First-principles data

the C atom occupying a grain-boundary interstice in hcp Ru, asymmetric 64° boundary, (8 -9 1 12)/(3 2 -5 -18) (site 101 of 106, sorted from most to least stable with an ML potential, 0.8 solute atoms nm⁻²) was studied in RPBE (remark: not checked against measurements), where its segregation energy from its most stable site in bulk Ru (negative if bound) equals 0.72 eV.